Simulation summary

Formula; Space group; System; Method; Remark; Result
alpha2-Ti3Al; -; W dopant on a Ti site (W_Ti), substituted fraction x = 1/18; rVV10; doubtful: it includes the strain energy of another functional's geometry; substitution energy E_sub 0.5 eV
NbW3S6Se2; P3m1; neutral W vacancy (site 3 of 3), 48-atom cell, from the pure elements; rVV10; -; formation energy 4.5 eV
monoclinic Ge1 S3 Se5 Sn3; Pm; Ga dopant on a Sn site (Ga_Sn) (next to 2 S and 4 Se), substituted fraction x = 1/6; DFT-PBEsol; doubtful; calculated largest Eg near the Fermi energy 0.254 eV
Fe3Pt5; P2/m; -; DFT-r2SCAN; -; "DOS near EF (about ±0.4 eV) 0.604 states/eV per atom; maximum local spin moment 3.394 μ_B"